Calculated properties

compound  symmetry  functional  result
ZrTaC  No. 12  r²SCAN  Zr 4d orbital occupancy per atom 3.0; occupied Zr 4d band center relative to the Fermi level -2.10 eV; Ta 5d orbital occupancy per atom 3.8; occupied Ta 5d band center relative to the Fermi level -2.50 eV; C 2p orbital occupancy per atom 3.3; occupied C 2p band center relative to the Fermi level -3.86 eV
FeBeSi  No. 43  r²SCAN  Fe 3d orbital occupancy per atom 7.1; centroid of the occupied Fe 3d PDOS (E_VBM = 0) -1.56 eV; Si 3p orbital occupancy per atom 2.6; centroid of the occupied Si 3p PDOS (E_VBM = 0) -4.51 eV